Calculated properties

crystal & case & functional & remark & result \\
\hline
H2O2/wz-ZnO(10-10), hydroxylated (terminal OH: 3.0 nm⁻², bridging OH: 3.0 nm⁻², H2O: 3.0 nm⁻²) & molecular adsorption, coverage 0.75 nm⁻² & r2SCAN+rVV10 & - & total Bader charge summed over the adsorbate atoms, net of nuclear charge -0.05 e; ΔE_vac on adsorption 0.29 eV \\
NH3(ads) on CH2CHCH2-precovered Mo(110) with a CH2CHCH2 areal density of 2.7 × 10^14 cm⁻² & A = 1.12 nm² & rev-vdW-DF2 & - & q_Bader(ads) 0.04 e; adsorption-induced work function change -0.42 eV; highest-frequency harmonic mode of the adsorbate 3425 cm^-1 \\
adsorbed CH2C(O)CHC(CH2)O on Ru(10-15) & - & rev-vdW-DF2 & - & q_Bader(ads) -1.17 e; work function change upon adsorption at one adsorbate per 1.35 nm² -0.12 eV; highest-frequency harmonic mode of the adsorbate 3084 cm^-1 \\
SiH2Cl2 adsorbed on amorphous Si2N2O with 1.7 NH2, 3.4 OH and 3.4 NH per nm² & coverage 0.85 per nm², intact & r2SCAN+rVV10 & one small patch, and a learned potential made the glass; the surface is metastable, as it has a lower form & total Bader charge summed over the adsorbate atoms, net of nuclear charge -0.01 e; ΔE_vac on adsorption 0.37 eV \\
Ta(N(CH3)2)2 adsorbed on N-terminated ε-TaN(10-11) & - & rev-vdW-DF2 & - & q_Bader(ads) 0.66 e; work function change upon adsorption at one adsorbate per 1.12 nm² -0.98 eV; highest-frequency harmonic mode of the adsorbate 3010 cm^-1 \\
C2H5 adsorbed on (110)-oriented, Al/Ni-terminated NiAl after prior adsorption of 4.3 CN per nm² & A = 0.94 nm² & rev-vdW-DF2 & the search may have missed a lower arrangement of the layer & q_Bader(ads) -0.59 e; adsorption-induced work function change 0.05 eV; highest-frequency harmonic mode of the adsorbate 3002 cm^-1 \\
adsorbed CH3C(CH)N on Ni(111) & - & rev-vdW-DF2 & - & q_Bader(ads) -0.85 e; work function change upon adsorption at one adsorbate per 0.85 nm² -0.75 eV; highest-frequency harmonic mode of the adsorbate 3035 cm^-1 \\
CH3NC(CH3)N adsorbed on Ru/Si-terminated CsCl-type RuSi(110) & - & rev-vdW-DF2 & - & q_Bader(ads) -1.03 e; work function change upon adsorption at one adsorbate per 0.97 nm² -1.30 eV; highest-frequency harmonic mode of the adsorbate 3054 cm^-1 \\